We ran transition-state theory on optB88-vdW//r2SCAN+rVV10 on (cyclopentadienyl)tris(dimethylamido)hafnium adsorbed on a full inhibitor layer of butyl(dimethylamino)dimethylsilane (bound by SiMe2(nBu)(NMe2) + H* → SiC6H15* + C2H7N; 2.1 per nm²), less one molecule per cell, on amorphous SiO2 with 4.1 OH per nm² (1.45 nm² cell) (remark: not checked against measurements; one patch of a glass that a learned potential made; the slab has a lower form; with estimated vibrations) and found that its Arrhenius activation energy of molecular desorption (250 °C) is 1.23 eV, its log10 of the rate constant of molecular desorption in s⁻¹ (150 °C) is 4.4, its log10 of the rate constant of molecular desorption in s⁻¹ (250 °C) is 7.3 and its log10 of the rate constant of molecular desorption in s⁻¹ (350 °C) is 9.1.